Simulation summary

InV2 in I4/mmm was studied in PET-OMAD-S (machine-learned potential), where its elastic stiffness constant C44 equals 88.08 GPa, its Poisson's ratio νH in the Hill approximation equals 0.284, its aggregate compressional wave velocity VP equals 5.447 km s⁻¹, its isotropic aggregate VS equals 2.991 km s⁻¹ and its Debye temperature from elastic constants equals 397.6 K. Within hybrid DFT (HSE06), ordered Cd0.5Hg0.5S in I-42d is found to have a unit cell dimension a of 5.900 Å, a unit-cell edge length c of 11.82 Å, a volumetric mass density of 6.086 g/cm3, a mean nearest-neighbour (NN) spacing of 2.553 Å and a Cd–neighbour distance averaged over the 4 closest atoms of 2.548 Å. ordered PtTe0.25S0.75Se in Cm was studied in rVV10, where its calculated bandgap energy equals 0.00 eV. La2BaSe3 in P-3m1 was studied in PET-OMat-S (machine-learned potential), where its elastic stiffness constant C44 equals 43.03 GPa, its Poisson's ratio νH in the Hill approximation equals 0.284, its aggregate compressional wave velocity VP equals 3.908 km s⁻¹, its isotropic aggregate VS equals 2.144 km s⁻¹ and its Debye temperature from elastic constants equals 226.7 K.